DFT results

Task: estimate the LAK on r²SCAN geometries result for an O atom (bonded to 2 In and 1 Zn; 2.90 Å from the defect) at interstitial H (charge -1; as H on metal; nearest metals Zn at 1.6 Å, In at 2.1 Å, Zn at 2.1 Å, Ga at 3.0 Å and In at 3.2 Å) in amorphous InGaZnO4 with a low mass density of 4.75 g cm⁻³ (remark: such values missed their lab check; a learned potential made the glass; usually not the lowest form at this charge).
Answer: ¹⁷O NMR quadrupolar coupling parameter C_Q -5.17 MHz